Simulation summary

monoclinic lanthanum metaborate [C2/c], H-for-O substitution (HO) (site 1 of 3), on 1 of 36 sublattice sites by GGA-PBEsol → ΔE<sub>sub</sub> 6.7 eV
monoclinic MgZn<sub>2</sub>S<sub>3</sub> [Cm], In-for-Zn substitution (InZn), on 1 of 10 sublattice sites by HSE (remark: doubtful: it includes the strain energy of another functional's geometry) → ΔE<sub>sub</sub> 2.0 eV
rhombohedral Ti<sub>2</sub>WC<sub>2</sub> [R3m], Hf-for-Ti substitution (HfTi) (3-fold site), on 1 of 14 sublattice sites by BEEF-vdW → ΔE<sub>sub</sub> 0.2 eV
orthorhombic titanium aluminide [Pmma], Mo-for-Ti substitution (MoTi) (next to 6 Al and 6 Ti), on 1 of 16 sublattice sites by GGA-PBEsol → ΔE<sub>sub</sub> 0.0 eV
monoclinic La<sub>2</sub>PtCuGe<sub>4</sub> [C2], K-for-La substitution (KLa) (next to 4 Cu, 10 Ge and 1 Pt), on 1 of 8 sublattice sites by HSE → ΔE<sub>sub</sub> 3.1 eV
orthorhombic selenium dioxide [Pmc2<sub>1</sub>], Al-for-Se substitution (AlSe) (site 2 of 2), on 1 of 8 sublattice sites by HSE06+D3(BJ) (remark: doubtful: it includes the strain energy of another functional's geometry) → ΔE<sub>sub</sub> -3.6 eV
trigonal TiSnS<sub>2</sub>Se<sub>2</sub> [P-3m1], Al-for-Ti substitution (AlTi), on 1 of 4 sublattice sites by SCAN (remark: doubtful: it includes the strain energy of another functional's geometry) → ΔE<sub>sub</sub> 2.0 eV
orthorhombic SrNi<sub>2</sub>Ga<sub>2</sub> [Cmme], Co-for-Ni substitution (CoNi) (5-fold site), on 1 of 12 sublattice sites by GGA-PBEsol → ΔE<sub>sub</sub> 0.6 eV
SrPtCuZn [R3m], Hg substituting for Zn, 1 in 8 by HSE → ΔE<sub>sub</sub> 0.5 eV
trigonal In<sub>7</sub>AlAs<sub>3</sub>Sb<sub>5</sub> [P3m1], Sn-for-Al substitution (SnAl), on 1 of 4 sublattice sites by SOGGA (remark: doubtful: it includes the strain energy of another functional's geometry) → ΔE<sub>sub</sub> 0.4 eV
orthorhombic lithium oxide [Pnma], Cd-for-Li substitution (CdLi) (3-fold site), on 1 of 32 sublattice sites by GGA-PBEsol → ΔE<sub>sub</sub> 4.6 eV
tetragonal Ga<sub>4</sub>BAs<sub>5</sub> [I-4], Se-for-As substitution (SeAs) (next to 4 Ga), on 1 of 15 sublattice sites by rVV10 (remark: doubtful: it includes the strain energy of another functional's geometry) → ΔE<sub>sub</sub> 0.3 eV
monoclinic LiC<sub>2</sub>O<sub>2</sub> [C2/m], P-for-C substitution (PC) (site 2 of 2), on 1 of 20 sublattice sites by r²SCAN → ΔE<sub>sub</sub> 0.8 eV
MgZnGaAl2 [I4mm], Hg substituting for Al, 1 in 10 by HSE → ΔE<sub>sub</sub> 0.3 eV
trigonal Pb<sub>6</sub>S<sub>5</sub>Se [P-3m1], Te-for-S substitution (TeS) (site 2 of 3), on 1 of 15 sublattice sites by GGA-PBEsol → ΔE<sub>sub</sub> 0.7 eV
hexagonal W<sub>2</sub>MoS<sub>4</sub>Se<sub>2</sub> [P-6m2], Cr-for-Mo substitution (CrMo), on 1 of 4 sublattice sites by MACE-MPA-0+D3(BJ) (machine-learned potential) → ΔE<sub>sub</sub> 1.1 eV
minium (red lead), Ge-for-Pb substitution (GePb) (6-fold site), on 1 of 12 sublattice sites by HSE (remark: doubtful: it includes the strain energy of another functional's geometry) → ΔE<sub>sub</sub> -2.4 eV
In4Ga4P3As5 [P3m1], Al substituting for Ga (site 3 of 4), 1 in 12 by r²SCAN+SOC → ΔE<sub>sub</sub> -0.4 eV
trigonal In<sub>3</sub>Al<sub>3</sub>P<sub>4</sub>As<sub>2</sub> [P3m1], Si-for-P substitution (SiP) (site 4 of 4), on 1 of 12 sublattice sites by r²SCAN+D3(BJ) (remark: doubtful: it includes the strain energy of another functional's geometry) → ΔE<sub>sub</sub> 2.2 eV
monoclinic Sr<sub>3</sub>Ir<sub>2</sub>Ga<sub>4</sub> [C2/m], Ba-for-Sr substitution (BaSr) (15-fold site), on 1 of 12 sublattice sites by GGA-PBEsol → ΔE<sub>sub</sub> 0.3 eV
tetragonal TiAu<sub>4</sub>Zn<sub>3</sub> [P4/mmm], Ni-for-Au substitution (NiAu), on 1 of 16 sublattice sites by optB88-vdW (remark: doubtful: it includes the strain energy of another functional's geometry) → ΔE<sub>sub</sub> 0.1 eV
tetragonal Nb<sub>6</sub>VPd [I4/mmm], Pt-for-Pd substitution (Pt<sub>Pd</sub>), on 1 of 4 sublattice sites by MACE-MPA-0 (machine-learned potential) → ΔE<sub>sub</sub> -0.9 eV
orthorhombic Ba2SiO4 [Pnma], Ge substituting for Si, 1 in 4 by SevenNet-l3i5 (machine-learned potential) → ΔE<sub>sub</sub> 3.6 eV
triclinic Sc<sub>5</sub>SiTe<sub>5</sub> [P-1], P-for-Te substitution (PTe) (site 3 of 3), on 1 of 15 sublattice sites by GGA-PBEsol → ΔE<sub>sub</sub> 0.2 eV
monoclinic YRh<sub>2</sub>PtB [P2/m], La-for-Y substitution (LaY), on 1 of 6 sublattice sites by r²SCAN+SOC (remark: doubtful: it includes the strain energy of another functional's geometry) → ΔE<sub>sub</sub> 0.6 eV
triclinic bismuth monobromide [P-1], Ge-for-Bi substitution (GeBi) (site 3 of 4), on 1 of 16 sublattice sites by MACE-MPA-0+D3(BJ) (machine-learned potential) → ΔE<sub>sub</sub> 0.7 eV
orthorhombic Ag<sub>7</sub>In<sub>2</sub>Ga<sub>2</sub>Sn [Cmmm], Pt-for-Ag substitution (PtAg) (next to 8 Ag and 4 Sn), on 1 of 14 sublattice sites by r²SCAN+SOC (remark: doubtful: it includes the strain energy of another functional's geometry) → ΔE<sub>sub</sub> -0.4 eV
cubic iridium triarsenide [Im-3], Pb-for-As substitution (PbAs), on 1 of 24 sublattice sites by GGA-PBEsol → ΔE<sub>sub</sub> 1.8 eV
tetragonal TiVPt<sub>6</sub> [P4/mmm], Cu-for-Pt substitution (Cu<sub>Pt</sub>) (next to 8 Pt and 4 V), on 1 of 24 sublattice sites by GGA-PBEsol → ΔE<sub>sub</sub> 0.6 eV
L12 Fe<sub>3</sub>Ge, Co-for-Ge substitution (CoGe), on 1 of 8 sublattice sites by r²SCAN → ΔE<sub>sub</sub> 0.8 eV
orthorhombic Mn<sub>2</sub>CoSi [Pmmm], Ge-for-Si substitution (GeSi), on 1 of 8 sublattice sites by GGA-PBEsol → ΔE<sub>sub</sub> 0.9 eV
rhombohedral ordered Ge<sub>0.5</sub>Si<sub>5.5</sub>C [R3m], P-for-C substitution (PC) (site 1 of 2), on 1 of 6 sublattice sites by r²SCAN → ΔE<sub>sub</sub> -2.0 eV